At the DFT-r2SCAN level, Co24CsGe26 (C2, no. 5) (remark: the magnetic order is undecided) shows a magnetic moment of 0.12 μB per atom.

According to DFT-r2SCAN, Ba26EuGe12O3 (I4/m) (remark: the magnetic order is undecided) has a magnetic moment of 0.17 μB per atom.